DFT results

| Formula | Space group | Theory | Remark | Result |
|---|---|---|---|---|
| NiSi2P3 | Imm2 | r²SCAN | - | imaginary dielectric function ε2 (interband only) at 0.5 eV 8.1; imaginary dielectric function ε2 (interband only) at 0.75 eV 15; imaginary dielectric function ε2 (interband only) at 1 eV 19; imaginary dielectric function ε2 (interband only) at 1.25 eV 5.4; imaginary dielectric function ε2 (interband only) at 1.5 eV 2.2; imaginary dielectric function ε2 (interband only) at 2 eV 5.3 |
| FeCo2Ga4 | I4/mmm | r²SCAN | - | logarithmic volume derivative of the magnetic moment 2.29; incompressibility K 132 GPa |
| CuMg2(PO4)2 | P-1 | r²SCAN | - | theoretical smallest direct band-gap energy Eg,dir 2.18 eV |
| LiCaP3O9 | P-1 | r²SCAN with spin–orbit coupling | - | SOC-induced valence-band spin splitting 0.00 meV; α (VB spin splitting) 0.00 eV Å; spin-orbit-induced spin splitting in the conduction band 0.00 meV; spin-splitting coefficient α for conduction electrons 0.00 eV Å |
| ZrNiRu2B | P4/mmm | r²SCAN | - | imaginary dielectric function ε2 (interband only) at 3 eV 28; imaginary dielectric function ε2 (interband only) at 5 eV 11 |
| CsKAu4P2 | I-4m2 | r²SCAN+rVV10 | - | magnitude of the K quadrupole coupling constant 2.12 MHz; highest NQR transition frequency for K 1.06 MHz |
| WCoRu2 | P4/mmm | r²SCAN | - | N(EF) including spin-orbit coupling 0.76 per eV per atom; E_coh with spin-orbit coupling 6.05 eV atom⁻¹ |
| Rb2NiO2 | I4/mmm | r²SCAN+U | - | Pugh's ratio B/G 2.31; speed of longitudinal sound waves 3.50 km s⁻¹; transverse sound velocity 1.83 km s⁻¹; average sound speed v_avg 2.05 km s⁻¹; TD 216 K; minimum lattice thermal conductivity κ_min 0.50 W m⁻¹ K⁻¹ |
| Co4Pt5 | I4/mmm | r²SCAN | - | Co magnetic moment 2.16 Bohr magnetons |
| K3La3TiS8 | R-3m | r²SCAN+rVV10 | - | electron effective mass m* 1.80 m0 |
| Ba2CaCr2F14 | P2/c | HSE06 | - | maximum absolute local magnetic moment on Cr (atomic-sphere integration) 1.58 Bohr magnetons |
| Sr4Al5Ge6 | Cmc21 | r²SCAN | - | Bader volume averaged over Sr sites 19.3 Å^3; Bader volume averaged over Al sites 13.2 Å^3; Bader volume averaged over Ge sites 35.6 Å^3 |
| NpTe | Fm-3m | r²SCAN+rVV10 | - | cell volume per atom 30.8 A^3/atom |
| MoMnPt2 | P4/mmm | r²SCAN | - | resistivity–mean free path product along the worst axis 48.3 ×10⁻¹⁶ Ω m² |
| Sr2WO5 | Cmcm | r²SCAN | - | electron effective mass m* 2.30 m0 |
| BiTeBr | P3m1 | r²SCAN shifted to the HSE06 gap with spin–orbit coupling | - | long-wavelength limit of the optical refractive index n∞ 3.47; ion-clamped dielectric constant 12.1; refractive index at a wavelength of 589 nm 3.68; optical birefringence (λ → ∞) 0.619; optical birefringence at 589 nm 0.179; direct absorption onset at α = 1 μm⁻¹ 0.81 eV |
| Mg3AgAu2 | P4/mmm | r²SCAN | - | Fermi-level DOS projected onto Ag 4d orbitals (per eV per Ag atom) 0.027; Fermi-level DOS projected onto Au 5d orbitals (per eV per Au atom) 0.045 |
| Sc2Ru5SiB2 | P4/mbm | r²SCAN | - | per-atom electron population of the occupied Sc(3d) states 1.8; occupied Sc 3d band centre relative to EF -2.23 eV; per-atom electron population of the occupied Ru(4d) states 7.4; occupied Ru 4d band centre relative to EF -2.48 eV; per-atom electron population of the occupied Si(3p) states 2.7; occupied Si 3p band centre relative to EF -3.91 eV |
| AgCd2GaSe4 | I-42m | r²SCAN+rVV10 | - | density of states effective mass for electrons 0.099 m0; effective density of states in the conduction band at room temperature 7.8e+17 cm^-3; gap to the next-higher conduction band 2.06 eV; effective mass of holes 0.74 m0; hole density-of-states effective mass 0.97 m0; effective density of states in the valence band at room temperature 2.4e+19 cm^-3 |
| TiFe4Ir | F-43m | r²SCAN | - | size of the spin moment per titanium atom with spin-orbit interaction included 0.78 Bohr magnetons; size of the spin moment per iron atom with spin-orbit interaction included 2.71 Bohr magnetons; size of the spin moment per iridium atom with spin-orbit interaction included 0.82 Bohr magnetons; net spin moment with SOC 10.26 μB per formula unit |
| Ca2Pd4CuGa3 | P-4m2 | r²SCAN | - | imaginary dielectric function ε2 (interband only) at 0.5 eV 91; imaginary dielectric function ε2 (interband only) at 0.75 eV 48; imaginary dielectric function ε2 (interband only) at 1 eV 37; imaginary dielectric function ε2 (interband only) at 1.25 eV 31; imaginary dielectric function ε2 (interband only) at 1.5 eV 20; imaginary dielectric function ε2 (interband only) at 2 eV 12 |
| Li3Bi2ScS6 | C2/m | r²SCAN shifted to the HSE06 gap | - | index of refraction at 589 nm for light polarized perpendicular to the ab-plane 2.90; refractive index nb at 589 nm 3.23; refractive index na at 589 nm 3.23 |
| Zr3C2As | P63/mmc | r²SCAN | - | bare Drude plasma energy 4.09 eV; smallest eigenvalue of the unscreened plasma frequency tensor 2.18 eV; ħω of the lowest plasmon 19.57 eV; solar-weighted absorptance of an optically thick sample 50 %; VLT (10 nm film) 26 %; hyperbolic bandwidth 0.43 eV |
| GdAuAs2 | Pnma | r²SCAN | metallic, and in good metals electrons carry most of the heat | Pugh's ratio B/G 1.94; speed of longitudinal sound waves 3.64 km s⁻¹; transverse sound velocity 2.01 km s⁻¹; average sound speed v_avg 2.24 km s⁻¹; TD 242 K; minimum lattice thermal conductivity κ_min 0.56 W m⁻¹ K⁻¹ |